First-principles data

orthorhombic Y$_5$AgZn$_2$ (space group Fmmm), lutetium substitutional on yttrium (15-fold site), substituted fraction x = 1/20 | r2SCAN+SOC | density of states within about 0.4 eV of the Fermi level: 1.029 states/eV per atom